Computed values

[collision-limit rate theory on r2SCAN-D4//ωB97X-D3(BJ)] the gas-phase protolysis ZnCl2 + (CH3)3CNH2 → Zn((CH3)3CNH)Cl + HCl (remark: the same calculation in ωB97M-V missed its lab check on rates; no saddle was found, and the real rate may be far lower): common logarithm of an upper bound on the second-order rate coefficient in cm³ molecule⁻¹ s⁻¹ at 100 °C in the infinite-pressure limit = -23.0, common logarithm of an upper bound on the second-order rate coefficient in cm³ molecule⁻¹ s⁻¹ at 200 °C in the infinite-pressure limit = -20.1, common logarithm of an upper bound on the second-order rate coefficient in cm³ molecule⁻¹ s⁻¹ at 300 °C in the infinite-pressure limit = -18.1, common logarithm of an upper bound on the second-order rate coefficient in cm³ molecule⁻¹ s⁻¹ at 400 °C in the infinite-pressure limit = -16.8